First-principles data

4H-SiC (P63mc), Fe on Si's site, 4H polytype, charge -2, spin 2, on the hexagonal site of Si, about Cs symmetry, nucleus: C with 3 Si at 1.82 Å and 1 Fe at 2.04 Å, 2.04 Å from the atom with the most spin, mean of 2 alike
functional: HSE06
remark: sensitive to the k-mesh
smallest-magnitude principal component of the carbon-13 HFC tensor: -0.56 MHz
¹³C hyperfine tensor eigenvalue with the second-largest absolute value: -4.80 MHz
largest-magnitude principal value of the ¹³C hyperfine tensor: -5.12 MHz
part of the ¹³C hyperfine constant a_iso due to core-electron spin polarization: -0.51 MHz

C (Fd-3m), vacancy of C next to interstitial H, charge -1, spin 1, about C3v symmetry, nucleus: C with 4 C at 1.49 to 1.55 Å, 1.49 Å from the atom with the most spin, mean of 3 alike
functional: HSE06
smallest-magnitude principal component of the carbon-13 HFC tensor: -8.76 MHz
¹³C hyperfine tensor eigenvalue with the second-largest absolute value: -10.5 MHz
largest-magnitude principal value of the ¹³C hyperfine tensor: -10.8 MHz
part of the ¹³C hyperfine constant a_iso due to core-electron spin polarization: 1.20 MHz